{"compound": "hexagonal SrFe3Si2", "space_group": "#194", "method": "r2SCAN", "reflectance (450 nm) [%]": 41, "reflectance (550 nm) [%]": 46, "reflectance (633 nm) [%]": 55, "reflectance (650 nm) [%]": 57}